DFT results

| Crystal | Case | Method | Remark | Result |
|---|---|---|---|---|
| bare TiN(100) slab | reaction WCl5 → WCl4* + Cl* at a full inhibitor layer of acetylacetone (enol) (bound by Hacac → C5H7O2* + ½ H2; 3.4 per nm²), less one molecule per cell,, 1.78 nm² cell | rev-vdW-DF2//r²SCAN+rVV10 | not checked against measurements; from a constrained structure, not a true saddle | transition-state energy (relative to the separated reactants) -2.27 eV; activation barrier (from the adsorbed state) 0.02 eV; shift of the transition-state energy by the inhibitor (inhibited less uninhibited surface, each at its best site) 1.99 eV |
| Au migration in bulk fcc Cu | - | RPBE | the same calculation in r2SCAN missed its lab check | migration barrier of the pair of substitutional Au and a vacancy on Cu sites 0.70 eV |
| amorphous InGaO_x (In/Ga = 1/5) | Ga atom (neighbours O at 1.83, 1.85 and 1.87 Å; nearest metal Ga at 2.71 Å; 1.9 Å from the defect) with the most spin in its sphere at an O vacancy (charge +1; the missing O was bonded to 3 Ga; nearest metals Ga at 1.5 Å, Ga at 1.9 Å, Ga at 2.1 Å, Ga at 3.2 Å and Ga at 3.5 Å) | HSE06 on r²SCAN geometries | not checked against measurements; a learned potential made the glass; this method's Ga and In couplings were 30 to 70% too small in two measured radicals; the isotropic part lacks core polarization; this form is never the stable one in HSE06 | isotropic ⁶⁹Ga hyperfine coupling 2197 MHz; principal ⁶⁹Ga hyperfine value (smallest in size) 2114 MHz; principal ⁶⁹Ga hyperfine value (middle in size) 2116 MHz; principal ⁶⁹Ga hyperfine value (largest in size) 2359 MHz |
| sinoite (Si2N2O) | hydrogen at an interstitial site (H_i), net spin 1 μB at charge 0 and 0 μB at charge -1 | HISS | one charge is never the lowest (negative U); such values missed their lab check | relaxation energy (charge 0, from the geometry of charge -1) 2.69 eV; relaxation energy (charge -1, from the geometry of charge 0) 2.35 eV |